{"compound": "CuBiSbCl", "space_group": "P3m1", "system": "at 2 GPa", "method": "HSE", "calculated band-gap energy [eV]": 0.71}